Calculated properties

When a (10-10) film of Rb2O (about 14 Å thick) is calculated with r2SCAN, the valence band maximum below the vacuum level is 1.54 eV.
We ran PBEsol on a phosphorus atom occupying an oxygen lattice site in ilmenite nickel titanium oxide (R-3) (site fraction 1/24) (remark: not the ground state) and found that its substitution energy E_sub is 5.29 eV.